## HfTiGe2O8 (space group I-4)
B3PW91 results
remark: doubtful: it includes the strain energy of another functional's geometry
mixing enthalpy with respect to I41/a HfGeO4 and I41/a TiGeO4: 14.01 meV atom⁻¹

## Rb2TaSCl5 (space group I4mm, tetragonal)
OFR2 results
remark: doubtful
directionally averaged hole effective mass (harmonic mean): 1.596 m₀

## ScY2AlN4 (space group I-4, tetragonal)
DFT-PBEsol results
remark: without LO-TO splitting
highest-frequency Γ mode without LO–TO splitting: 623 cm⁻¹

## MgTiAuCu (space group F-43m, cubic)
DFT-HSE06 results
D(E) averaged from about 0.2 eV below to about 0.2 eV above E_F: 0.380 states/eV per atom
Fermi velocity averaged over the Fermi surface: 5.009 10⁵ m/s

## Nb3W3Ge2Si (space group P-62m)
rev-vdW-DF2 results
remark: doubtful: it includes the strain energy of another functional's geometry
enthalpy of formation: -0.27 eV per atom

## BeZn3S4 (space group I-42m, tetragonal)
DFT-HSE06 results
calculated band-gap energy: 3.92 eV

## Sn5GeSiC (space group Pm, monoclinic)
optB88-vdW results
remark: doubtful: it includes the strain energy of another functional's geometry
enthalpy of formation: 0.42 eV per atom

## La2NiSi (space group R3m, rhombohedral)
AM05 results
D(E) averaged from about 0.2 eV below to about 0.2 eV above E_F: 0.663 states/eV per atom
Fermi velocity averaged over the Fermi surface: 3.000 10⁵ m/s